DFT results

Al(CH3CH(CH2)CH3)2* + NiCl2* → Al(CH3CH(CH2)CH3)2Cl* + NiCl* on the Al/Ni-terminated NiAl(110) surface; rev-vdW-DF2 (remark: the saddle has no imaginary mode on a rigid slab); Ni-Cl distance in the transition state (breaking bond) 3.04 Å; Al-Cl distance in the transition state (forming bond) 3.60 Å; net Bader charge on the adsorbate in the transition state -1.26 e; zero-point correction to the forward barrier 0.00 eV
reaction Ni(tmeda)Cl* → Ni(tmeda)* + Cl* on Si-terminated NiSi2(111), tmeda: tetramethylethylenediamine; rev-vdW-DF2 (remark: the barrier may be far too high, as the path may not begin at the reactant's lowest pose); Ni-Cl distance in the transition state (breaking bond) 3.42 Å; magnitude of the transition state's imaginary frequency (rigid slab) 7 cm-1; net Bader charge on the adsorbate in the transition state -0.57 e; zero-point correction to the forward barrier -0.05 eV